compound, space group, case, theory, remark, isotropic HFCC for ¹³C [MHz], axial component b of the carbon-13 hyperfine tensor (A∥ = a + 2b) [MHz]
4H-SiC, P63mc, "P on Si's site next to interstitial N, 4H polytype, charge +1, spin 1/2, on the quasi-cubic site of Si, about C1 symmetry, nucleus: C with 1 P at 1.79 Å and 3 Si at 1.88 to 1.95 Å, 2.7 Å from the atom with the most spin", r2SCAN on HSE06 geometries, in a test radical the isotropic part was over 25% off the all-electron value, 21.4, 3.46
C, Fd-3m, "N on C's site next to a vacancy of C, charge -2, spin 1/2, about Cs symmetry, nucleus: C with 4 C at 1.51 to 1.56 Å, 1.51 Å from the atom with the most spin, mean of 2 alike", r2SCAN on HSE06 geometries, in a test radical the isotropic part was over 25% off the all-electron value, -9.45, 1.76